compound  symmetry  functional  result
trisodium dithiophosphate  Pbca, orthorhombic  HSE06  theoretical least direct gap 4.65 eV; theoretical band gap with spin-orbit coupling 4.64 eV
C15H13Cl2N3O5  Cc, monoclinic  r²SCAN+rVV10  distance to the next valence band 0.00 eV
VNb2B4  Immm, orthorhombic  r2SCAN  shear modulus 211 GPa; Young's modulus 505 GPa; Poisson ratio 0.20; density 6.71 g/cm³; hydrostatic bulk modulus 277 GPa; universal anisotropy index 0.07
RuGaBiO6  P42nm, tetragonal  r2SCAN  hole mass (in the ab plane) 4.5 m_e; hole mass (along c) 0.57 m_e
Sc11Ni4In9  Cmmm  r2SCAN  electrons per atom (filled shells, Sc 3d) 1.9; band centre from the Fermi level (filled shells, Sc 3d) -1.79 eV; electrons per atom (filled shells, Ni 3d) 8.9; band centre from the Fermi level (filled shells, Ni 3d) -2.13 eV; electrons per atom (filled shells, In 5s) 1.2; band centre from the Fermi level (filled shells, In 5s) -6.10 eV
Ti3Ni4As4  Pm  r2SCAN  formation energy -0.76 eV/atom
C12H24B2F8GdNa5O21  R32, rhombohedral  r²SCAN+rVV10  other spins edge below the valence band top 0.00 eV; other spins edge above the conduction band bottom 0.48 eV
wurtzite boron phosphide  P63mc, hexagonal  r²SCAN shifted to the HSE06 gap  theoretical onset above band gap 2.13 eV; onset of direct absorption at 10 per μm 4.59 eV; direct absorption at 589 nm 0.00 per μm; efficiency of an ideal solar cell 0.5 μm thick by direct absorption 0.2 %
Sr2Pd3CuSi2  P3m1  r2SCAN  width of hyperbolic range 0.83 eV; mean interband ε2 from 800 to 2500 nm 9.0
SnPd2IrSc4  R-3m, rhombohedral  r2SCAN  electrons per atom (filled shells, Sc 3d) 1.8; band centre from the Fermi level (filled shells, Sc 3d) -2.50 eV; electrons per atom (filled shells, Ir 5d) 8.1; band centre from the Fermi level (filled shells, Ir 5d) -3.03 eV; electrons per atom (filled shells, Pd 4d) 9.3; band centre from the Fermi level (filled shells, Pd 4d) -3.49 eV
Ga2Ba8Ge  C2/m, monoclinic  r2SCAN  formation energy -0.32 eV/atom
PaCrCd4O8  R3m, rhombohedral  r²SCAN+U  magnetic moment 0.00 μB/atom